CsMnBiCl6 [P312], (11-20) surface, 3.4 Å film / HSE06 / electron affinity χ: 3.7 eV
SrZrPdTe₃(010) surface [P2₁/m, No. 11], 4.1 Å thick film / r2SCAN / electron affinity χ: 4.0 eV
Fr4OCl2 [I4/mmm], (100) surface, 14.5 Å film / BLYP / electron affinity χ: 1.6 eV
CuVO₃(010) surface [Cm, No. 8], 9.4 Å thick film / r2SCAN / electron affinity χ: 4.7 eV